OH-terminated α-cristobalite SiO₂(101) bearing 4.9 single Si–OH groups per square nanometer, O atom (in C9H17HfN2O3; bonded to H and O; donating an H bond to O) of the adsorbed product of the step O-Hf(C5H5)(NMe2)2* + O3 → O-Hf(C5H5)(NMe2)(NMeCH2-OOOH)* (earlier: HfCp(NMe2)3 binds at O-H and loses NMe2 as HNMe2), adsorbed at an areal density of 0.61/nm² / r2SCAN ΔSCF on r2SCAN+rVV10 geometries (remark: its lab check passed, but had no case like this; the product may have lower forms) / O 1s BE shift from the substrate line (initial-state part only) 1.39 eV
an isolated pair of neutral F and Pb atoms, lowest electronic state found, relative to the separate atoms / scalar-relativistic MP2 (remark: not checked against measurements; lacks spin-orbit coupling, which matters here) / interaction energy ΔE_int at 1.5 Å 2.722 eV / interaction energy ΔE_int at 1.6 Å -0.772 eV / interaction energy ΔE_int at 1.8 Å -4.010 eV
a Si dangling bond (backed by one Ge, one O and one Si) with added S near the interface of HfO2/SiO2 on Si0.75Ge0.25(001) strained to Si, 0.6 Å into the Si0.75Ge0.25 from interface 1, the upper (001) face of Si0.75Ge0.25 against SiO2 / DFT-HSE06 (remark: one site in one model; the passivant also bonds to other atoms; the defect moves or rebonds away from this site) / net magnetic moment (spin only) in charge state +1 0.00 μ_B / shortest interatomic distance from the S atom to a bonded neighbour, Si, charge state +1 2.058 Å / intrinsic atomic orbital charge, S atom, q = +1 -0.36 e
layered hexagonal (held flat) Al0.75Sc0.25N with Si on 18.8% of the cation sites and compensating vacancies on 6.25% of the cation sites, stress-free, one quasi-random Al24Sc12Si9N48 cell / r2SCAN+rVV10 (remark: not checked against measurements) / a 3.356 Å / c 4.254 Å
PH* → H* + P* on Ni-terminated δ-Ni₂Si(100) (b < a < c setting) / harmonic transition-state theory on optB88-vdW//rev-vdW-DF2 (remark: the same calculation in rev-vdW-DF2 missed its lab check on barriers; the surface itself rearranges) / log10 of the reverse rate coefficient in s⁻¹ per surface site at 300 °C, for unit coverages of the reacting species 9.2
ScAgSn (P6̄2m), r2SCAN lattice parameters and atomic positions / r2SCAN with spin–orbit coupling + Boltzmann transport with a constant relaxation time (remark: the same calculation in r2SCAN missed its lab check on Hall coefficients for a constant mean free path; so anisotropic that a polycrystal's value can lie far from the mean) / weak-field ordinary Hall coefficient at 295 K with the magnetic field along the a axis -18.6 ×10⁻¹⁰ m³/C / ordinary weak-field Hall coefficient at 295 K with the field along the c axis (negative for electron-like carriers) 61.2 ×10⁻¹⁰ m³/C / directionally averaged low-field Hall coefficient R0 at T = 295 K 8.03 ×10⁻¹⁰ m³/C
Ta-doped Σ5 (310)[001] symmetric tilt grain boundary in fcc Cu, substituted for Cu, areal solute concentration 2.47 atoms/nm² / r2SCAN + Landauer transport (remark: this method missed its lab check on pure metals' clean boundaries; may not be converged) / added area-specific resistance vs. the undoped boundary 0.402 fΩ m² / area-normalized resistance 0.555 fΩ m² / mean electron reflection probability 38.9 % / Landauer conductance per unit area 0.7003 ×10¹⁵ S/m²
Cl on O's site in amorphous In-Ga-Zn oxide (In:Ga:Zn = 1:1:4), at an O site originally bonded to Ga at 1.82 Å, Zn at 1.90 Å, Zn at 1.94 Å, Fermi level at the conduction band minimum, against ½Cl2 and ½O2 / DFT-HSE06 (remark: a learned potential made the glass; not checked against measurements; one site in one model) / E_form, charge state +1 1.67 eV / E_form, charge state -1 2.38 eV
amorphous In-Ga-Zn oxide (In:Ga:Zn = 3:1:2), In atom (bonded to 6 O at 2.13 to 2.27 Å), defect-free, quenched sample 2 / LAK on r2SCAN geometries (remark: such values missed their lab check, which had only other elements; a learned potential made the glass) / ¹¹⁵In NQCC (C_Q) -139 MHz
RuO(tmm) adsorbed on Ru(10-15), tmm: trimethylenemethane / r2SCAN+rVV10//rev-vdW-DF2 (remark: the same calculation in rev-vdW-DF2 missed its lab check) / formation energy relative to Ru(s), CH₄(g), H₂O(g) and H₂(g) 1.74 eV
gas-phase reaction PMe2(NHtBu) → PMe2 + NHtBu / a collision-limit estimate on ωB97M-V//PBE0-D3(BJ) (remark: not checked against measurements) / upper-bound log10 k(p→∞) at 200 °C, with k in s⁻¹ -15.6 / upper-bound log10 k(p→∞) at 300 °C, with k in s⁻¹ -9.4 / upper-bound log10 k(p→∞) at 400 °C, with k in s⁻¹ -5.0
gaseous Al(dmae)3, dmae: 2-dimethylaminoethoxo / PBE0-D3(BJ) / μ 0.68 D / orbital energy of the HOMO -6.11 eV / calculated H-L gap 5.91 eV / zero-point vibrational energy (ZPVE) 1149.5 kJ/mol / standard molar entropy S°_m(298 K) 643 J/(mol K) / calculated harmonic wavenumber of the strongest IR absorption band 1168 cm⁻¹
melt-quenched amorphous InGaZnO₄ (quench rate 3 K/ps), O atom (bonded to 3 In and 1 Zn at 2.11 to 2.49 Å), non-defective cell, melt-quench realization 5 / HSE06 on r2SCAN geometries (remark: such values missed their lab check; a learned potential made the glass) / ¹⁷O QCC (C_Q) 5.24 MHz
Au on free-standing 1L h-BN with a V_B whose 3 under-coordinated rim atoms are replaced by O / HSE06+rVV10 on r2SCAN+rVV10 geometries (remark: not checked against measurements) / through-sheet diffusion barrier from where the atom lands 3.49 eV
gaseous SF2Br⁺, singlet, cation of: bromodifluorosulfur / ωB97X-D3(BJ) / harm. freq. (mode 1/6, ascending) 254 cm⁻¹ / harm. freq. (mode 2/6, ascending) 287 cm⁻¹ / harm. freq. (mode 3/6, ascending) 426 cm⁻¹ / harm. freq. (mode 4/6, ascending) 527 cm⁻¹ / harm. freq. (mode 5/6, ascending) 936 cm⁻¹ / harm. freq. (mode 6/6, ascending) 945 cm⁻¹
the aqueous oxidation of the Ge-H bond of Ge(GeH3)3-H (a cluster model of germanium) by HO2⁻, 3 further explicit waters, etchant at 1 mol/L, one-step oxidation / PBE0-D3(BJ)/SMD//B3LYP-D4 (remark: this method missed its lab check; ωB97M-V's barriers for Ge and SiGe are far above those from measured etch rates) / maximum Gibbs energy rise from the reactants or any minimum to a later transition state at 25 °C 103.3 kJ/mol / log10 of the per-bond transition state theory rate in s⁻¹ at 25 °C in 1 M etchant -5.3
reaction Si2H6* → 2 SiH3* on Si-terminated C49-TiSi2(021) (axes a < c < b) / harmonic transition-state theory on RPBE//rev-vdW-DF2 (remark: the path may rise further; only an estimate, as no saddle converged; further bonds break past the saddle) / log10 of the reverse rate coefficient in s⁻¹ per surface site at 300 °C, for unit coverages of the reacting species 0.3 / log10 of the reactive sticking probability at 300 °C -8.7
aqueous cleavage of the Si-O bond of Si(OH)3-OB(OH)3⁻ (a cluster model of borosilicate glass) by water (helped by H3PO4), 3 extra explicit H2O, [etchant] = 1 M, associative pathway / ωB97M-V/C-PCM//B3LYP-D4 (remark: this method missed its lab check; the change with temperature is unreliable) / log10 of the per-bond transition state theory rate in s⁻¹ at 80 °C in 1 M etchant -0.2 / log10 of the per-bond transition state theory rate in s⁻¹ at 160 °C in 1 M etchant 2.0
polar orthorhombic (Pca21) ZrO₂ with Sb on 6.25% of the cation sites and compensating vacancies on 1.56% of the O sites, mechanically free, single Zr₃₀Sb₂O₆₃ SQS, monodomain, long axis as 1, polarization as 3, sign of P taken from the fluorite reference / DFT (LDA) (remark: not checked against measurements) / stiffness tensor element c44 83 GPa / stiffness tensor element c55 86 GPa / stiffness tensor element c66 116 GPa
Al(CH₃)ClI(ads) → Al(CH₃)I(ads) + Cl(ads) on Al₃Sc(111) with mixed Al/Sc termination / harmonic transition-state theory on r2SCAN+rVV10//rev-vdW-DF2 (remark: the same calculation in rev-vdW-DF2 missed its lab check on barriers) / base-10 logarithm of the forward reaction rate constant in s⁻¹ at 200 °C 8.4 / base-10 logarithm of the forward reaction rate constant in s⁻¹ at 300 °C 9.1 / base-10 logarithm of the forward reaction rate constant in s⁻¹ at 400 °C 9.6 / log10 of the reverse rate coefficient in s⁻¹ per surface site at 300 °C, for unit coverages of the reacting species 8.9 / log10 of the reactive sticking probability at 300 °C 0.0
adsorbate-free Rh(111), Hf atom (bonded to 3 N and 5 C) of intact adsorbed HfCp(NMe2)3, adsorbed at an areal density of 1.01/nm² / RPBE ΔSCF on r2SCAN+rVV10 geometries (remark: its lab check passed, but had no case like this; its calibration, in a metal, may not carry over; less sure for a transition metal in a compound) / Hf 4f7/2 core-level binding energy relative to EF (calibrated against one experimental peak) 15.76 eV
an O vacancy near the interface of amorphous HfO2 on amorphous InGa3Zn2O8, 1.7 Å into the amorphous InGa3Zn2O8 from interface 2, total charge +1, reaction: H in the O vacancy → the vacancy + H on a nearby anion / DFT-r2SCAN (remark: one path at one site in one model; not checked against measurements) / forward energy barrier 1.43 eV / reverse barrier 1.59 eV / ΔE_rxn -0.17 eV
amorphous indium gallium zinc oxide with an atomic ratio of In:Ga:Zn = 1:3:6, O atom (bonded to 1 Ga and 3 Zn; 2.64 Å from the defect) at interstitial H (charge -1; as a hydroxyl; nearest metals Zn at 2.4 Å, Zn at 2.4 Å, Zn at 2.6 Å, Zn at 2.7 Å and In at 2.7 Å) / DFT-r2SCAN (remark: such values missed their lab check; a learned potential made the glass; it may ionize in a larger cell; metals trap two of the electrons, and in HSE06 such forms are almost never as stable as charge +1) / ¹⁷O QCC (C_Q) 2.09 MHz / η (EFG) 0.60
gas-phase reaction InCl2(NEtMe) → InCl2 + NEtMe / CCSD(T)//PBE0-D3(BJ) (remark: not checked against measurements) / bond dissociation enthalpy (BDE) at 298 K 240.5 kJ/mol